Computed values

r2SCAN predicts that V$_{\mathrm{N}}^{0}$ (next to 4 Ge) in ordered Ge$_{2.5}$Si$_{0.5}$N$_{4}$ [#166] (28-atom supercell) has a mean outward shift of the defect site's first shell of neighbours of -0.019 Å and a largest shift of a host atom of 0.127 Å.
PBEsol gives V$_{\mathrm{P}}^{0}$ (7-fold site) in ordered ZrAs$_{1.5}$P$_{0.5}$ [#6] (24-atom supercell) a density of states within about 0.4 eV of the Fermi level of 0.314 states/eV per atom.
LDA gives the (110) surface of TiSnS4 [Imma] (7.6 Å film) an ionization potential of 6.3 eV.
LDA predicts that MoO$_{6}$TiZn [#8] has a calculated band gap of 2.1 eV.